compound & symmetry & theory & energy spacing of the two uppermost valence bands [eV] \\
\hline
C$_{3}$H$_{4}$N$_{4}$ & P-1, No. 2 & r²SCAN+rVV10 & 0.19 \\
C$_{12}$H$_{8}$CdI$_{2}$N$_{4}$O & P2$_{1}$, No. 4 & r²SCAN+rVV10 & 0.00 \\
Rb$_{2}$PbHg$_{2}$Te$_{4}$ & C2/m, No. 12 & r²SCAN+rVV10 & 0.41 \\
ZnSiSb$_{2}$ & I-42d, No. 122 & r²SCAN+rVV10 & 0.00 \\
C$_{13}$H$_{13}$N$_{3}$O$_{4}$ & Pc, No. 7 & r²SCAN+rVV10 & 0.00 \\
Cs$_{2}$AgLuBr$_{6}$ & Fm-3m, No. 225 & r²SCAN+rVV10 & 0.00 \\
AgAuAl$_{2}$O$_{4}$ & P-6m2, No. 187 & DFT (r2SCAN) & 1.31 \\
Tm$_{2}$SiI$_{2}$ & R-3m, No. 166 & r²SCAN+rVV10 & 0.00 \\